First-principles data

vdW-DF run on InZn₄Ag₃La₂ (P4̄m2) finished: density of states within about 0.4 eV of the Fermi level = 0.708 states/eV per atom
DFT-r2SCAN run on Sn₂VTa₅ (P4̄m2), Sb substituting for Sn, 1 of 8 replaced finished: density of states within about 0.4 eV of the Fermi level = 0.967 states/eV per atom
r²SCAN+SOC run on WC-type RuB, Mg substituting for Ru, 1 of 18 replaced finished: density of states within about 0.4 eV of the Fermi level = 0.290 states/eV per atom
rVV10 run on TiOBr (Pmmn), Se substituting for Br, 1 of 8 replaced finished: density of states within about 0.4 eV of the Fermi level = 0.748 states/eV per atom
DFT-r2SCAN run on Sr2Ag3ZnAl4 (P-4m2), Pb substituting for Al (site 1 of 3), 12.5% Pb finished: density of states within about 0.4 eV of the Fermi level = 0.431 states/eV per atom
DFT-r2SCAN run on IrPt3Ge4 (Pm), neutral Ir-on-Pt antisite (site 2 of 3), 32-atom cell finished: density of states within about 0.4 eV of the Fermi level = 0.247 states/eV per atom
DFT (LDA) run on MoTa₂Zr₂C₅ (Cm), Nb substituting for Ta (site 1 of 2), 1 of 6 replaced finished: density of states within about 0.4 eV of the Fermi level = 0.315 states/eV per atom
DFT-r2SCAN run on Ti₂Sr₂Sb₂OF₂ (I4/mmm), Sn substituting for Sb, 1 of 8 replaced finished: density of states within about 0.4 eV of the Fermi level = 0.334 states/eV per atom
r²SCAN+rVV10 run on Al₂AuRh₂MnTi₂ (P4̄m2) finished: density of states within about 0.4 eV of the Fermi level = 0.360 states/eV per atom
r²SCAN+rVV10 run on CoNi5S8 (F-43m) finished: density of states within about 0.4 eV of the Fermi level = 0.529 states/eV per atom
vdW-DF-C09 run on Li2NbOsO6 (R-3), Ta substituting for Os, 1 in 4 (remark: not the ground state) finished: density of states within about 0.4 eV of the Fermi level = 0.327 states/eV per atom, spin polarisation near the Fermi level = 16.00 %, net spin moment of the cell = 5.288 μB, largest spin moment on one atom = 1.044 μB
DFT-PBEsol run on Pd3SbO8 (R-3m), neutral Sb-on-Pd antisite, 24-atom cell finished: density of states within about 0.4 eV of the Fermi level = 0.469 states/eV per atom
DFT-r2SCAN run on La₄Te₃S (R3̄m), neutral vacant Te site (site 2 of 2), 32-atom host supercell finished: density of states within about 0.4 eV of the Fermi level = 0.635 states/eV per atom
optB88-vdW run on Rh finished: density of states within about 0.4 eV of the Fermi level = 1.449 states/eV per atom
GAM run on Ni₄Co₂La₃ (C2/m) finished: density of states within about 0.4 eV of the Fermi level = 0.988 states/eV per atom
r²SCAN+SOC run on AlPtLi₂ (F4̄3m), neutral Li-on-Pt antisite defect, 64-atom host supercell finished: density of states within about 0.4 eV of the Fermi level = 0.323 states/eV per atom
BEEF-vdW run on Mo₆Ta₅Zr (C2/m) finished: density of states within about 0.4 eV of the Fermi level = 0.945 states/eV per atom
r²SCAN+SOC run on Ag₂Au₂Sr (I4/mmm), Li substituting for Ag, 1 of 10 replaced finished: density of states within about 0.4 eV of the Fermi level = 0.323 states/eV per atom
DFT-r2SCAN run on Co₃MoTi₄ (P4/mmm), Zr substituting for Ti (next to 4 Co, 4 Mo and 6 Ti), 1 of 16 replaced finished: density of states within about 0.4 eV of the Fermi level = 0.955 states/eV per atom
DFT-r2SCAN run on U₂N₂Te (I4/mmm), O substituting for N, 1 of 10 replaced finished: density of states within about 0.4 eV of the Fermi level = 0.677 states/eV per atom, spin polarisation near the Fermi level = 99.46 %, net spin moment of the cell = 21 μB, largest spin moment on one atom = 2.121 μB
DFT-HSE06 run on Hf2Zr2Zn2In5 (Pm) finished: density of states within about 0.4 eV of the Fermi level = 0.294 states/eV per atom, energy of mixing from Zr4Zn2In5 and Hf4Zn2In5 in the P2/m structure = -0.259 meV/atom
DFT-r2SCAN run on Pd₂WHfSi₂ (Pmn2₁) finished: density of states within about 0.4 eV of the Fermi level = 0.453 states/eV per atom
DFT-HSE06 run on SrCa3Zn (Cm), neutral Ca vacancy (site 3 of 6), 30-atom cell finished: density of states within about 0.4 eV of the Fermi level = 0.875 states/eV per atom
rev-vdW-DF2 run on Zr2TaSe5Te (P1), neutral Ta interstitial, 36-atom cell finished: density of states within about 0.4 eV of the Fermi level = 0.438 states/eV per atom